crystal; symmetry; case; method; remark; net moment [μB/atom]; experiment
NiO; -; sheet, on the lattice of SnO; PBEsol; doubtful; 0.3; -
Cu4VNi3O8; R-3m; -; r2SCAN; -; 0.3; -
Mn2Pd3Ni3; P-4m2, No. 115; -; r2SCAN; -; 1.4; -
Bi2FeAlS6; R3; -; PBEsol; -; 0.5; -
Fe; Fm-3m; +3% biaxial strain in the (110) plane; PBE; -; 1.2; unstrained Fe (phase not stated): saturation moment per atom 2.22 μB (bulk crystalline)
AlCo; P4/nmm, No. 129; -; RPBE; -; 0.5; -
WMoCo6; P-6m2, No. 187; -; WC; -; 0.2; -
CdCl2-type NiCl2; R-3m, No. 166; -; PBE; -; 0.7; -